Calculated properties

Calculations on Ge2Si [P-3m1] with DFT (PBE) yield a min. optical phonon freq. at Γ (imag. as negative) of 63.91 cm-1.